First-principles data

| Compound | Symmetry | Functional | n(Sb 5s) per atom summed over filled states | Occupied Sb 5s band center relative to the Fermi level [eV] | n(Sb 5p) per atom summed over filled states | Occupied Sb 5p band center relative to the Fermi level [eV] |
|---|---|---|---|---|---|---|
| tetragonal CaLa$_{2}$Pd$_{4}$Sb$_{3}$ | P$\bar{4}$m2 | r2SCAN | 1.5 | -9.95 | 3.7 | -3.20 |